| compound | space group | method | bulk modulus K [GPa] |
|---|---|---|---|
| Hf2NbZr3C3N3 | P31m | SevenNet-l3i5 (machine-learned potential) | 255 |
| cubic SnPb<sub>3</sub>Te<sub>4</sub> | Pm-3m | PBE | 40 |